At the r²SCAN+rVV10 with HSE06 band edges level, GeSb2Te4 (0001) [R-3m] with a BaTiF6 (11-20) [R-3m] overlayer shows a ΔE_v (BaTiF6 relative to GeSb2Te4) of -5.92 eV and a ΔE_c (BaTiF6 relative to GeSb2Te4) of 0.486 eV.